Q: What does PBEsol on HSE06 geometries give for the B–Cl complex ($\mathrm{B_{C}}$–$\mathrm{Cl_{C}}$) in 4H-carborundum (4H polytype, charge -1, spin 1/2, on the hexagonal site of C and the quasi-cubic site of C, about C1 symmetry, nucleus: Si with 4 C at 1.89 to 1.90 Å and 1 Si at 2.64 Å, 2.64 Å from the atom with the most spin) (remark: the isotropic part lacks core polarization)?
A: The isotropic ²⁹Si hyperfine coupling a is -14.8 MHz and the axial ²⁹Si hyperfine coupling b (A∥ = a + 2b) is -1.58 MHz.